{"formula": "Tl2AgScCl6", "sg": "C2/m", "xc": "DD-RSH-CAM with spin-orbit coupling", "computed excess of the least direct gap over the band gap by DD-RSH-CAM [eV]": 0.13}
{"formula": "Li2AlReO6", "sg": "R3", "xc": "r²SCAN", "volume [Å³ per atom]": 9.2}
{"formula": "Tl2ZnGeTe4", "sg": "I-42m, tetragonal", "xc": "r²SCAN+rVV10", "formation energy [eV per atom]": -0.33}
{"formula": "Cu2MoTe4", "sg": "I-42m, tetragonal", "xc": "rev-vdW-DF2", "volume [Å³ per atom]": 27.4}